DFT results

Calculations on K6Li3Al3Sb2As4 [Ibam, #72] with HSE06 with spin-orbit coupling yield a HSE06 band gap including spin-orbit coupling of 1.94 eV, a valence-band-edge spin splitting calculated with HSE06 of 0.000 meV, a HSE06 linear spin-splitting constant α_VBM of 0.00 eV Å, a proportion of Rashba-type spin texture at the VB edge calculated with HSE06 of 0.00 %, a HSE06 spin splitting at the conduction band minimum of 0.000 meV and a linear-in-k spin-splitting parameter of the conduction band edge from HSE06 of 0.00 eV Å.